Calculated properties

Formula & System & Theory & Minimum principal value of the onsite force-constant tensor Φii of the lithium atom [eV/Å²] & Middle eigenvalue of the on-site force-constant matrix of Li [eV/Å²] & on-site IFC of Li (stiffest axis) [eV/Å²] \\
\hline
cassiterite (SnO2) & lithium interstitial (Li_i), charge state +1 & PBEsol & 3.3 & 11.1 & 11.1 \\